Calculated properties

- Ba2Sr3In4 (space group P-3m1, no. 164): DFT (r2SCAN) g(E_F) 0.61 per eV per atom
- FePd5Pt6 (space group Immm, no. 71): DFT (r2SCAN) g(E_F) 0.98 per eV per atom
- La6Al2Ge (space group P-62m, no. 189): DFT (r2SCAN) g(E_F) 0.71 per eV per atom
- ScInGa2 (space group P4/mmm, no. 123): DFT (r2SCAN) g(E_F) 0.38 per eV per atom